Calculated properties

Calculations on In3Al3SbP2As3 (P31m) with PET-OMat-S (machine-learned potential) yield a V/N of 26.4 Å³ per atom.